First-principles data

r2SCAN meta-GGA gives ordered LaZr₀.₅Ti₀.₅O₂N in Pc a density of 6.35 g/cm³, an energy above competing phases of 23 meV/atom and a cohesive energy of 6.93 eV/atom.

r2SCAN meta-GGA gives RuWP (100) in Pnma a surface energy of 2.08 J/m².